DFT results

HSE06 hybrid DFT run on Hf2CuYN4 (No. 63) finished: bulk modulus = 209 GPa
PET-OMat-S (machine-learned potential) run on IrFeTi2 (No. 123) finished: bulk modulus = 185 GPa
SevenNet-0+D3(BJ) (machine-learned potential) run on K2SrZn2Se2S2 (Cm) finished: bulk modulus = 27 GPa
PET-OMat-S (machine-learned potential) run on Pt4Ni3PdAu4Ga4 (I4mm) finished: bulk modulus = 161 GPa
PET-OMAD-S (machine-learned potential) run on LuTeH (No. 187) finished: bulk modulus = 68 GPa
HSE06 hybrid DFT run on AgCuGa2Te3Se (P1) finished: bulk modulus = 50 GPa
PET-MAD-S 1.6 (machine-learned potential) run on ordered Ta0.25Nb0.75Ru3 (No. 229) finished: bulk modulus = 241 GPa
PET-OMAD-S (machine-learned potential) run on Nb2TaSi6 (No. 21) finished: bulk modulus = 167 GPa